Relaxed structures from a DFT study of Al at the Σ5 (310)[001] symmetric tilt grain boundary in bcc W

They can include metastable forms and reference structures, such as a clean host or a free molecule. Learned potentials proposed many of the starting structures, and made any amorphous part.

A periodic cell (AlW129), relaxed in r2SCAN with the first 15 atoms held:
130
Lattice="7.9225 5.0106 0 -7.9225 5.0106 0 0 0 26.6772" pbc="T T T"
W -6.338 4.475 0
W -3.169 4.475 0
W 0 4.475 0
W 3.169 4.476 0
W 6.338 4.475 0
W 0.373 1.506 1.23
W -4.381 6.518 1.23
W -1.212 6.517 1.23
W 1.957 6.517 1.23
W 5.126 6.517 1.23
W -0.372 1.506 25.447
W -5.125 6.518 25.447
W -1.957 6.517 25.447
W 1.212 6.517 25.447
W 4.381 6.517 25.447
W -4.457 3.514 2.15
W -1.288 3.514 2.148
W 5.05 3.514 2.149
W 1.881 3.514 2.151
W 0.297 8.526 2.152
W -6.035 5.501 3.164
W -2.866 5.502 3.169
W 0.303 5.501 3.163
W 3.472 5.501 3.167
W 6.641 5.501 3.166
W -2.867 2.512 4.178
W 0.301 2.514 4.18
W 3.471 2.511 4.177
W -1.282 7.523 4.179
W 1.887 7.525 4.179
W -4.456 4.512 5.169
W -1.288 4.511 5.166
W 1.881 4.513 5.17
W 5.052 4.51 5.167
W 0.298 9.522 5.172
W -1.285 1.503 6.166
W 1.883 1.503 6.161
W -2.871 6.517 6.179
W 0.296 6.513 6.162
W 3.467 6.514 6.165
W -2.871 3.509 7.178
W 0.297 3.508 7.183
W 3.468 3.505 7.171
W -1.288 8.519 7.177
W 1.881 8.52 7.183
W 0.294 0.5 8.178
W -4.461 5.511 8.174
W -1.293 5.513 8.172
W 1.874 5.512 8.171
W 5.05 5.516 8.172
W -1.289 2.501 9.169
W 1.877 2.491 9.16
W -2.873 7.524 9.209
W 0.296 7.504 9.166
W 3.467 7.516 9.168
W 3.434 4.538 10.133
W -6.048 4.52 10.183
W -2.876 4.511 10.183
W 0.282 4.525 10.182
W 6.635 4.524 10.176
W 0.286 1.497 11.201
W -4.48 6.496 11.19
W -1.304 6.497 11.195
W 1.869 6.512 11.193
W 5.034 6.475 11.207
Al 5.025 3.543 12.048
W -4.402 3.496 12.106
W -1.219 3.49 12.108
W 1.965 3.514 12.093
W 0.339 8.504 12.106
W -6.337 5.524 13.343
W -3.166 5.526 13.318
W -0.012 5.543 13.344
W 3.17 5.549 13.35
W 6.325 5.512 13.373
W -5.113 3.493 14.569
W -1.95 3.495 14.566
W 1.207 3.486 14.554
W 4.417 3.473 14.561
W -0.344 8.5 14.58
W -0.296 1.485 15.474
W -5.04 6.503 15.468
W -1.867 6.493 15.485
W 1.302 6.492 15.484
W 4.47 6.499 15.488
W -6.632 4.513 16.499
W -3.465 4.513 16.5
W -0.29 4.51 16.497
W 2.888 4.502 16.481
W 6.04 4.505 16.499
W -1.881 2.488 17.511
W 1.291 2.492 17.51
W -3.465 7.499 17.51
W -0.297 7.498 17.517
W 2.873 7.495 17.512
W -0.297 0.493 18.498
W -5.051 5.503 18.499
W -1.883 5.501 18.503
W 1.287 5.503 18.501
W 4.457 5.501 18.499
W -3.468 3.5 19.498
W -0.298 3.501 19.497
W 2.87 3.502 19.493
W -1.885 8.51 19.498
W 1.285 8.513 19.499
W -1.884 1.495 20.512
W 1.284 1.495 20.512
W -3.469 6.505 20.512
W -0.299 6.505 20.512
W 2.869 6.505 20.513
W -5.054 4.505 21.509
W -1.885 4.504 21.51
W 1.285 4.504 21.509
W 4.454 4.505 21.509
W -0.3 9.515 21.509
W -3.474 2.507 22.5
W -0.304 2.507 22.499
W 2.865 2.507 22.499
W -1.889 7.518 22.499
W 1.28 7.518 22.499
W -6.641 5.498 23.512
W -3.473 5.498 23.512
W -0.304 5.498 23.513
W 2.865 5.498 23.512
W 6.035 5.498 23.512
W -5.053 3.512 24.529
W -1.884 3.513 24.529
W 1.286 3.512 24.529
W 4.454 3.512 24.529
W -0.299 8.523 24.529

A periodic cell (AlW129), relaxed in r2SCAN with the first 15 atoms held:
130
Lattice="7.9225 5.0106 0 -7.9225 5.0106 0 0 0 26.6772" pbc="T T T"
W -6.338 4.475 0
W -3.169 4.475 0
W 0 4.475 0
W 3.169 4.476 0
W 6.338 4.475 0
W 0.373 1.506 1.23
W -4.381 6.518 1.23
W -1.212 6.517 1.23
W 1.957 6.517 1.23
W 5.126 6.517 1.23
W -0.372 1.506 25.447
W -5.125 6.518 25.447
W -1.957 6.517 25.447
W 1.212 6.517 25.447
W 4.381 6.517 25.447
W -4.453 3.513 2.148
W -1.285 3.513 2.147
W 1.885 3.513 2.148
W 5.054 3.513 2.147
W 0.3 8.524 2.149
W -6.03 5.499 3.164
W -2.861 5.5 3.163
W 0.308 5.498 3.165
W 3.477 5.498 3.165
W 6.646 5.499 3.164
W -2.859 2.51 4.176
W 0.31 2.509 4.176
W 3.478 2.51 4.177
W -1.274 7.521 4.177
W 1.895 7.521 4.177
W -4.446 4.506 5.165
W -1.277 4.507 5.164
W 1.893 4.509 5.166
W 5.062 4.509 5.165
W 0.308 9.519 5.167
W -1.272 1.497 6.163
W 1.897 1.5 6.162
W -2.857 6.51 6.159
W 0.313 6.511 6.164
W 3.481 6.509 6.164
W -2.857 3.505 7.179
W 0.314 3.504 7.173
W 3.483 3.504 7.176
W -1.272 8.516 7.178
W 1.898 8.516 7.176
W 0.312 0.495 8.177
W -4.442 5.505 8.165
W -1.273 5.503 8.164
W 1.897 5.507 8.176
W 5.062 5.508 8.176
W -1.267 2.489 9.159
W 1.898 2.495 9.161
W -2.856 7.505 9.153
W 0.316 7.505 9.168
W 3.481 7.505 9.167
W -6.025 4.516 10.179
W -2.847 4.515 10.175
W 0.322 4.508 10.171
W 3.483 4.517 10.179
W 6.644 4.52 10.177
W 0.295 1.49 11.202
W -4.446 6.502 11.161
W -1.264 6.495 11.162
W 1.897 6.499 11.199
W 5.051 6.502 11.204
W -4.379 3.508 12.105
W -1.201 3.495 12.108
W 1.974 3.486 12.111
W 5.141 3.477 12.108
W 0.374 8.507 12.113
W -6.315 5.517 13.331
W -0.028 5.517 13.345
W 3.159 5.522 13.344
W 6.345 5.523 13.334
Al -3.172 5.617 13.339
W -5.14 3.496 14.569
W -1.964 3.51 14.571
W 1.208 3.496 14.564
W 4.363 3.476 14.568
W -0.392 8.495 14.566
W -0.317 1.489 15.478
W -5.079 6.495 15.514
W -1.896 6.504 15.516
W 1.285 6.502 15.475
W 4.452 6.502 15.472
W -6.663 4.509 16.506
W -3.494 4.515 16.503
W -0.316 4.516 16.497
W 2.859 4.521 16.5
W 6.02 4.518 16.498
W -1.898 2.496 17.511
W 1.268 2.497 17.509
W -3.482 7.506 17.523
W -0.314 7.506 17.517
W 2.85 7.5 17.518
W -0.315 0.496 18.501
W -5.068 5.503 18.513
W -1.899 5.504 18.512
W 1.269 5.506 18.499
W 4.441 5.508 18.501
W -3.483 3.505 19.498
W -0.315 3.505 19.5
W 2.854 3.505 19.498
W -1.901 8.515 19.501
W 1.269 8.515 19.504
W -1.898 1.498 20.513
W 1.27 1.501 20.513
W -3.482 6.509 20.518
W -0.313 6.51 20.515
W 2.855 6.508 20.514
W -5.064 4.506 21.513
W -1.895 4.506 21.512
W 1.274 4.509 21.51
W 4.442 4.508 21.512
W -0.311 9.52 21.511
W -3.482 2.509 22.501
W -0.314 2.509 22.501
W 2.856 2.51 22.501
W -1.897 7.52 22.5
W 1.272 7.519 22.501
W -6.647 5.499 23.512
W -3.478 5.499 23.514
W -0.309 5.499 23.513
W 2.86 5.499 23.513
W 6.029 5.499 23.513
W -5.056 3.513 24.53
W -1.887 3.512 24.53
W 1.281 3.513 24.529
W 4.45 3.513 24.53
W -0.303 8.523 24.528

A periodic cell (AlW129), relaxed in r2SCAN with the first 15 atoms held:
130
Lattice="7.9225 5.0106 0 -7.9225 5.0106 0 0 0 26.6772" pbc="T T T"
W -6.338 4.475 0
W -3.169 4.475 0
W 0 4.475 0
W 3.169 4.476 0
W 6.338 4.475 0
W 0.373 1.506 1.23
W -4.381 6.518 1.23
W -1.212 6.517 1.23
W 1.957 6.517 1.23
W 5.126 6.517 1.23
W -0.372 1.506 25.447
W -5.125 6.518 25.447
W -1.957 6.517 25.447
W 1.212 6.517 25.447
W 4.381 6.517 25.447
W -4.453 3.511 2.147
W 1.885 3.511 2.147
W 5.053 3.512 2.149
W 0.3 8.523 2.15
W -1.284 3.511 2.15
W -6.031 5.498 3.165
W -2.863 5.496 3.164
W 0.308 5.497 3.163
W 3.476 5.498 3.165
W 6.645 5.496 3.165
W -2.863 2.507 4.177
W 0.306 2.507 4.177
W 3.475 2.509 4.181
W -1.278 7.517 4.178
W 1.89 7.52 4.179
W -4.448 4.505 5.164
W -1.28 4.508 5.173
W 1.886 4.505 5.163
W 5.058 4.505 5.168
W 0.305 9.516 5.168
W -1.277 1.495 6.163
W 1.892 1.495 6.167
W -2.862 6.505 6.158
W 0.307 6.505 6.155
W 3.476 6.504 6.166
W -2.862 3.499 7.169
W 0.308 3.5 7.172
W 3.473 3.499 7.178
W -1.278 8.514 7.174
W 1.892 8.511 7.176
W 0.302 0.497 8.178
W -4.456 5.498 8.171
W -1.281 5.512 8.2
W 1.892 5.497 8.167
W 5.058 5.506 8.174
W -2.881 7.512 9.149
W 0.328 7.511 9.141
W -1.276 2.475 9.165
W 1.889 2.488 9.167
W 3.482 7.5 9.164
W -6.041 4.519 10.182
W -2.884 4.481 10.151
W 0.322 4.489 10.159
W 3.478 4.518 10.184
W 6.649 4.481 10.185
W 0.297 1.497 11.207
W -4.414 6.504 11.195
Al -1.293 6.462 11.15
W 1.839 6.497 11.184
W 5.041 6.491 11.196
W -4.394 3.489 12.101
W -1.238 3.545 12.087
W 1.959 3.501 12.11
W 5.136 3.5 12.133
W 0.385 8.512 12.117
W 3.183 5.549 13.329
W 6.336 5.55 13.335
W -6.348 5.528 13.352
W -3.21 5.504 13.376
W 0.005 5.578 13.374
W -5.126 3.494 14.568
W -1.952 3.485 14.569
W 1.202 3.52 14.558
W 4.374 3.503 14.561
W -0.372 8.521 14.575
W -0.299 1.496 15.486
W -5.055 6.505 15.485
W -1.885 6.508 15.468
W 1.282 6.505 15.487
W 4.453 6.501 15.49
W -6.642 4.52 16.503
W -3.473 4.517 16.5
W -0.311 4.522 16.502
W 2.858 4.52 16.501
W 6.029 4.519 16.504
W -1.893 2.497 17.517
W 1.276 2.499 17.512
W -3.476 7.506 17.51
W -0.308 7.509 17.511
W 2.862 7.51 17.517
W -0.307 0.499 18.505
W -5.06 5.51 18.504
W -1.891 5.51 18.499
W 1.278 5.51 18.502
W 4.447 5.508 18.505
W -3.476 3.508 19.5
W -0.308 3.508 19.5
W 2.861 3.508 19.5
W -1.893 8.518 19.5
W 1.276 8.519 19.5
W -1.893 1.501 20.515
W 1.276 1.501 20.513
W -3.478 6.511 20.513
W -0.308 6.512 20.514
W 2.861 6.511 20.515
W -5.06 4.509 21.511
W -1.891 4.51 21.51
W 1.278 4.509 21.511
W 4.447 4.508 21.511
W -0.307 9.52 21.511
W -3.479 2.511 22.5
W -0.31 2.511 22.5
W 2.86 2.51 22.5
W -1.894 7.521 22.5
W 1.275 7.521 22.5
W -6.645 5.5 23.513
W -3.476 5.5 23.513
W -0.307 5.5 23.513
W 2.862 5.5 23.513
W 6.031 5.5 23.514
W -5.054 3.513 24.53
W -1.886 3.514 24.53
W 1.283 3.514 24.53
W 4.452 3.513 24.53
W -0.301 8.524 24.53

A periodic cell (AlW129), relaxed in r2SCAN with the first 15 atoms held:
130
Lattice="7.9225 5.0106 0 -7.9225 5.0106 0 0 0 26.6772" pbc="T T T"
W -6.338 4.475 0
W -3.169 4.475 0
W 0 4.475 0
W 3.169 4.476 0
W 6.338 4.475 0
W 0.373 1.506 1.23
W -4.381 6.518 1.23
W -1.212 6.517 1.23
W 1.957 6.517 1.23
W 5.126 6.517 1.23
W -0.372 1.506 25.447
W -5.125 6.518 25.447
W -1.957 6.517 25.447
W 1.212 6.517 25.447
W 4.381 6.517 25.447
W -1.285 3.513 2.148
W 5.052 3.512 2.148
W 0.299 8.523 2.149
W -4.454 3.514 2.15
W 1.883 3.515 2.15
W -6.032 5.5 3.168
W -2.862 5.497 3.165
W 0.307 5.498 3.164
W 3.477 5.5 3.169
W 6.644 5.499 3.165
W -2.861 2.509 4.179
W 0.307 2.509 4.179
W 3.479 2.509 4.175
W -1.276 7.523 4.184
W 1.892 7.519 4.175
W -4.448 4.506 5.171
W -1.279 4.508 5.168
W 1.891 4.506 5.171
W 5.06 4.505 5.161
W 0.304 9.515 5.162
W -1.277 1.5 6.16
W 1.893 1.497 6.165
W -2.862 6.509 6.161
W 0.309 6.507 6.159
W 3.476 6.508 6.165
W -2.86 3.511 7.176
W 0.308 3.512 7.178
W 3.475 3.5 7.174
W -1.276 8.52 7.208
W 1.897 8.511 7.173
W 0.327 0.511 8.143
W -4.444 5.506 8.175
W -1.28 5.494 8.175
W 1.886 5.508 8.175
W 5.045 5.517 8.155
W 0.329 7.482 9.147
W -1.278 2.457 9.182
W 1.889 2.499 9.165
W -2.878 7.487 9.156
W 3.482 7.508 9.168
Al 6.661 4.52 10.136
W -6.074 4.519 10.175
W -2.871 4.516 10.177
W 0.311 4.518 10.177
W 3.509 4.517 10.173
W 0.305 1.512 11.209
W -4.452 6.502 11.19
W -1.28 6.528 11.168
W 1.88 6.498 11.195
W 5.036 6.513 11.215
W -4.389 3.502 12.106
W -1.22 3.512 12.107
W 1.959 3.496 12.104
W 5.116 3.481 12.113
W 0.38 8.5 12.126
W -6.341 5.53 13.338
W -3.174 5.544 13.331
W 3.169 5.545 13.336
W 6.34 5.524 13.327
W 0 5.55 13.334
W -5.129 3.492 14.568
W -1.963 3.5 14.566
W 1.211 3.499 14.56
W 4.383 3.488 14.551
W -0.366 8.499 14.572
W -0.302 1.488 15.472
W -5.057 6.498 15.484
W -1.886 6.5 15.486
W 1.285 6.498 15.487
W 4.455 6.494 15.483
W -6.645 4.516 16.503
W -3.476 4.513 16.5
W -0.307 4.512 16.497
W 2.863 4.513 16.5
W 6.032 4.514 16.5
W -1.893 2.491 17.511
W 1.275 2.493 17.511
W -3.478 7.503 17.511
W -0.309 7.503 17.513
W 2.861 7.503 17.514
W -0.307 0.494 18.5
W -5.061 5.504 18.503
W -1.891 5.503 18.502
W 1.277 5.503 18.501
W 4.448 5.503 18.501
W -3.476 3.503 19.498
W -0.308 3.503 19.498
W 2.861 3.502 19.499
W -1.893 8.514 19.498
W 1.277 8.513 19.499
W -1.893 1.496 20.513
W 1.276 1.497 20.513
W -3.477 6.507 20.512
W -0.308 6.507 20.514
W 2.861 6.507 20.513
W -5.06 4.506 21.511
W -1.891 4.506 21.51
W 1.278 4.506 21.51
W 4.447 4.506 21.51
W -0.307 9.517 21.51
W -3.479 2.508 22.5
W -0.31 2.508 22.5
W 2.859 2.508 22.5
W -1.895 7.519 22.5
W 1.275 7.518 22.5
W -6.645 5.498 23.513
W -3.476 5.499 23.513
W -0.307 5.498 23.513
W 2.862 5.498 23.512
W 6.031 5.498 23.513
W -5.055 3.513 24.529
W -1.886 3.512 24.529
W 1.283 3.513 24.528
W 4.451 3.513 24.529
W -0.302 8.523 24.529

A periodic cell (AlW130), relaxed in r2SCAN with the first 15 atoms held:
131
Lattice="7.9225 5.0106 0 -7.9225 5.0106 0 0 0 26.6772" pbc="T T T"
W -6.338 4.475 0
W -3.169 4.475 0
W 0 4.475 0
W 3.169 4.476 0
W 6.338 4.475 0
W 0.373 1.506 1.23
W -4.381 6.518 1.23
W -1.212 6.517 1.23
W 1.957 6.517 1.23
W 5.126 6.517 1.23
W -0.372 1.506 25.447
W -5.125 6.518 25.447
W -1.957 6.517 25.447
W 1.212 6.517 25.447
W 4.381 6.517 25.447
W -4.467 3.512 2.135
W -1.298 3.512 2.134
W 1.871 3.513 2.135
W 5.041 3.512 2.136
W 0.287 8.523 2.136
W -6.048 5.497 3.148
W -2.878 5.498 3.149
W 0.291 5.497 3.149
W 3.46 5.497 3.15
W 6.629 5.497 3.15
W -2.886 2.509 4.158
W 0.283 2.509 4.157
W 3.452 2.51 4.157
W -1.301 7.52 4.157
W 1.868 7.521 4.159
W -4.48 4.506 5.141
W -1.312 4.508 5.139
W 1.859 4.508 5.141
W 5.029 4.507 5.143
W 0.274 9.517 5.144
W -1.315 1.498 6.136
W 1.854 1.497 6.13
W -2.9 6.51 6.133
W 0.271 6.511 6.132
W 3.442 6.509 6.137
W -2.906 3.5 7.146
W 0.261 3.504 7.138
W 3.435 3.503 7.142
W -1.319 8.517 7.145
W 1.852 8.514 7.149
W 0.257 0.491 8.141
W -4.5 5.498 8.129
W -1.341 5.512 8.129
W 1.842 5.513 8.134
W 5.013 5.503 8.145
W -1.339 2.484 9.127
W 1.827 2.494 9.096
W -2.913 7.507 9.121
W 0.255 7.501 9.129
W 3.426 7.498 9.134
W -6.097 4.496 10.143
W -2.923 4.498 10.138
W 0.2 4.545 10.083
W 3.419 4.517 10.121
W 6.592 4.507 10.146
W -4.524 6.469 11.041
W 0.222 1.466 11.151
W -1.358 6.503 11.168
W 1.841 6.508 11.167
W 4.997 6.489 11.18
W 1.682 3.599 11.904
W -4.439 3.483 12.088
W -1.291 3.485 12.08
W 5.061 3.519 12.08
W 0.296 8.475 12.08
Al 3.169 2.381 13.339
W -3.109 5.449 13.348
W 3.166 5.417 13.338
W -6.401 5.452 13.327
W -0.021 5.552 13.332
W 6.357 5.554 13.344
W -5.071 3.486 14.59
W -1.883 3.464 14.597
W 1.275 3.52 14.597
W -0.297 8.498 14.597
W 4.653 3.603 14.773
W -0.23 1.495 15.508
W -1.811 6.479 15.524
W 1.337 6.492 15.495
W 4.492 6.511 15.51
W -4.987 6.471 15.637
W -6.586 4.5 16.539
W -3.412 4.498 16.534
W -0.257 4.509 16.532
W 2.915 4.518 16.556
W 6.134 4.547 16.595
W -1.841 2.492 17.549
W 2.91 7.501 17.543
W 1.326 2.498 17.556
W -3.413 7.507 17.581
W -0.247 7.497 17.55
W -0.245 0.503 18.548
W -5.01 5.5 18.549
W -1.844 5.504 18.535
W 1.322 5.505 18.532
W 4.494 5.514 18.542
W -3.437 3.505 19.528
W -0.267 3.507 19.532
W 2.902 3.505 19.535
W -1.846 8.516 19.538
W 1.32 8.512 19.531
W -1.857 1.501 20.546
W 1.315 1.5 20.545
W -3.439 6.508 20.547
W -0.271 6.509 20.541
W 2.896 6.51 20.54
W -5.03 4.506 21.537
W -1.862 4.507 21.533
W 1.306 4.508 21.534
W 4.476 4.508 21.535
W -0.275 9.519 21.538
W -3.455 2.509 22.519
W -0.286 2.509 22.521
W 2.884 2.51 22.521
W -1.87 7.52 22.521
W 1.299 7.519 22.519
W -6.63 5.498 23.528
W -3.462 5.497 23.529
W -0.292 5.497 23.527
W 2.877 5.498 23.527
W 6.046 5.498 23.528
W -5.043 3.512 24.544
W -1.874 3.513 24.542
W 1.295 3.512 24.543
W 4.464 3.513 24.543
W -0.289 8.522 24.544

A slab (AlW129), relaxed in r2SCAN with the first 15 atoms held:
130
Lattice="7.9225 5.0106 0 -7.9225 5.0106 0 0 0 37.97" pbc="T T F"
W -0.352 1.51 18.25
W -5.105 6.521 18.25
W -1.937 6.521 18.25
W 1.232 6.521 18.25
W 4.401 6.521 18.25
W -6.332 4.482 19.484
W -3.163 4.482 19.484
W 0.006 4.482 19.484
W 3.174 4.482 19.484
W 6.343 4.482 19.484
W 0.369 1.511 20.71
W -4.384 6.522 20.71
W -1.216 6.522 20.71
W 1.953 6.522 20.71
W 5.122 6.522 20.71
W -6.629 5.438 6.496
W -3.46 5.438 6.496
W -0.291 5.438 6.496
W 2.878 5.438 6.497
W 6.047 5.438 6.497
W -5.047 3.554 7.309
W -1.878 3.554 7.309
W 1.291 3.554 7.309
W 4.46 3.554 7.309
W -0.294 8.564 7.309
W -0.292 1.513 8.282
W -5.045 6.524 8.282
W -1.877 6.524 8.282
W 1.292 6.524 8.282
W 4.461 6.524 8.282
W -6.628 4.501 9.321
W -3.459 4.501 9.321
W -0.29 4.501 9.321
W 2.879 4.501 9.321
W 6.048 4.501 9.321
W -1.874 2.493 10.307
W 1.295 2.493 10.307
W -3.459 7.504 10.307
W -0.29 7.504 10.307
W 2.879 7.503 10.307
W -0.293 0.499 11.31
W -5.047 5.51 11.31
W -1.878 5.51 11.31
W 1.291 5.51 11.31
W 4.46 5.51 11.31
W -3.465 3.51 12.311
W -0.296 3.51 12.311
W 2.873 3.51 12.311
W -1.881 8.521 12.311
W 1.288 8.521 12.311
W -1.874 1.505 13.316
W 1.295 1.504 13.316
W -3.459 6.515 13.316
W -0.29 6.515 13.316
W 2.879 6.515 13.316
W -5.042 4.514 14.317
W -1.873 4.514 14.317
W 1.296 4.514 14.317
W 4.465 4.514 14.317
W -0.289 9.525 14.317
W -3.462 2.516 15.304
W -0.293 2.516 15.304
W 2.876 2.516 15.304
W -1.878 7.527 15.304
W 1.291 7.527 15.304
W -6.629 5.504 16.316
W -3.46 5.504 16.317
W -0.292 5.504 16.317
W 2.877 5.504 16.317
W 6.046 5.504 16.316
W -5.04 3.517 17.336
W -1.871 3.517 17.336
W 1.298 3.517 17.337
W 4.467 3.517 17.337
W -0.286 8.528 17.337
W -4.455 3.519 21.63
W -1.287 3.519 21.629
W 1.883 3.519 21.632
W 5.051 3.518 21.63
W 0.298 8.529 21.632
W -6.035 5.505 22.647
W 0.302 5.504 22.647
W 6.641 5.505 22.65
W -2.867 5.506 22.654
W 3.471 5.505 22.651
W -2.866 2.516 23.658
W 0.303 2.517 23.66
W 3.472 2.515 23.659
W -1.281 7.526 23.659
W 1.888 7.528 23.66
W -4.452 4.511 24.647
W -1.285 4.51 24.646
W 5.054 4.513 24.648
W 1.884 4.515 24.651
W 0.301 9.524 24.651
W -1.285 1.506 25.648
W 1.886 1.506 25.642
W 0.298 6.516 25.642
W 3.469 6.517 25.649
W -2.869 6.517 25.661
W -2.864 3.508 26.66
W 0.307 3.508 26.662
W 3.475 3.507 26.652
W -1.282 8.519 26.652
W 1.887 8.52 26.661
W -4.452 5.503 27.647
W -1.277 5.502 27.647
W 0.304 0.49 27.652
W 1.89 5.501 27.652
W 5.058 5.503 27.653
W -1.282 2.501 28.647
W 1.891 2.488 28.638
W 0.3 7.498 28.638
W 3.472 7.511 28.647
W -2.866 7.519 28.681
W -6.046 4.52 29.691
W -2.867 4.508 29.701
W 0.308 4.521 29.694
W 3.455 4.533 29.652
W 6.65 4.534 29.652
W -4.479 6.526 30.61
W -1.259 6.531 30.609
W 0.299 1.564 30.651
W 5.054 6.537 30.68
W 1.886 6.577 30.652
W -4.454 3.416 31.47
W -1.276 3.414 31.471
W 1.923 3.464 31.464
W 0.266 8.479 31.462
Al 5.051 3.492 31.555

A slab (AlW130), relaxed in r2SCAN with the first 15 atoms held:
131
Lattice="7.9225 5.0106 0 -7.9225 5.0106 0 0 0 37.97" pbc="T T F"
W -0.352 1.51 18.25
W -5.105 6.521 18.25
W -1.937 6.521 18.25
W 1.232 6.521 18.25
W 4.401 6.521 18.25
W -6.332 4.482 19.484
W -3.163 4.482 19.484
W 0.006 4.482 19.484
W 3.174 4.482 19.484
W 6.343 4.482 19.484
W 0.369 1.511 20.71
W -4.384 6.522 20.71
W -1.216 6.522 20.71
W 1.953 6.522 20.71
W 5.122 6.522 20.71
W -6.627 5.446 6.494
W -3.458 5.446 6.494
W -0.289 5.446 6.494
W 2.88 5.446 6.494
W 6.049 5.446 6.494
W -5.045 3.561 7.306
W -1.876 3.561 7.306
W 1.293 3.561 7.306
W 4.462 3.561 7.306
W -0.292 8.572 7.306
W -0.29 1.52 8.279
W -5.043 6.531 8.279
W -1.874 6.531 8.279
W 1.295 6.531 8.279
W 4.464 6.531 8.279
W -6.626 4.508 9.319
W -3.457 4.508 9.319
W -0.288 4.508 9.319
W 2.881 4.508 9.319
W 6.05 4.508 9.319
W -1.872 2.499 10.305
W 1.296 2.499 10.305
W -3.457 7.51 10.305
W -0.288 7.51 10.305
W 2.881 7.51 10.305
W -0.292 0.505 11.308
W -5.045 5.516 11.308
W -1.876 5.516 11.308
W 1.293 5.516 11.308
W 4.462 5.516 11.308
W -3.463 3.515 12.309
W -0.294 3.515 12.309
W 2.875 3.515 12.309
W -1.879 8.526 12.309
W 1.29 8.526 12.309
W -1.873 1.509 13.315
W 1.296 1.509 13.315
W -3.457 6.52 13.315
W -0.288 6.52 13.315
W 2.881 6.52 13.315
W -5.041 4.518 14.316
W -1.872 4.518 14.316
W 1.297 4.518 14.316
W 4.466 4.518 14.316
W -0.288 9.529 14.316
W -3.461 2.519 15.303
W -0.292 2.519 15.303
W 2.877 2.519 15.303
W -1.877 7.53 15.303
W 1.292 7.53 15.303
W -6.629 5.506 16.315
W -3.46 5.506 16.315
W -0.291 5.506 16.315
W 2.878 5.506 16.315
W 6.047 5.506 16.315
W -5.039 3.519 17.336
W -1.87 3.518 17.336
W 1.299 3.519 17.335
W 4.468 3.519 17.335
W -0.286 8.529 17.336
W -4.455 3.518 21.63
W -1.286 3.518 21.632
W 1.883 3.519 21.632
W 5.051 3.519 21.631
W 0.298 8.529 21.63
W -6.035 5.506 22.65
W -2.865 5.504 22.649
W 0.303 5.505 22.649
W 3.471 5.505 22.65
W 6.641 5.504 22.649
W -2.866 2.516 23.659
W 0.304 2.516 23.66
W 3.472 2.515 23.66
W -1.28 7.526 23.66
W 1.888 7.527 23.659
W -1.284 4.514 24.649
W 5.054 4.514 24.649
W 0.302 9.523 24.65
W -4.454 4.512 24.65
W 1.885 4.514 24.653
W -1.283 1.506 25.643
W 1.885 1.506 25.646
W -2.869 6.517 25.643
W 0.301 6.516 25.649
W 3.468 6.516 25.649
W -2.866 3.511 26.655
W 0.306 3.51 26.661
W 3.472 3.509 26.661
W -1.278 8.521 26.655
W 1.889 8.519 26.66
W 0.303 0.501 27.657
W -4.447 5.511 27.658
W -1.271 5.504 27.651
W 1.889 5.498 27.668
W 5.049 5.504 27.651
W -1.286 2.501 28.627
W 1.888 2.499 28.642
W -2.86 7.514 28.626
W 0.304 7.5 28.65
W 3.472 7.5 28.651
W -6.038 4.509 29.672
W -2.865 4.518 29.664
W 0.303 4.513 29.705
W 3.467 4.513 29.705
W 6.635 4.518 29.664
W -1.279 6.547 30.637
W 5.048 6.551 30.636
W 0.255 1.536 30.671
W -4.406 6.548 30.671
W 1.885 6.565 30.672
W 1.887 3.366 31.485
W -4.455 3.495 31.508
W -1.346 3.454 31.468
W 5.126 3.452 31.467
W 0.307 8.505 31.506
Al -6.036 5.467 32.475
